DFT results

According to GFN1-xTB (tight binding), wurtzite silicon carbide (started as wurtzite) has an energy relative to the P63mc structure of 26.67 meV/atom.